Ga on Zr's site next to Hf on Zr's site in monoclinic ZrO2 (P21/c) (charge 0, spin 1/2, about C1 symmetry, nucleus: Zr with 7 O at 2.03 to 2.28 Å, 2.28 Å from the atom with the most spin) was studied in PBEsol on HSE06 geometries (remark: a lower, rearranged state exists; the isotropic part is numerically unsure by about 3 MHz; the isotropic part lacks core polarization), where its ⁹¹Zr isotropic hyperfine coupling constant equals 7.02 MHz.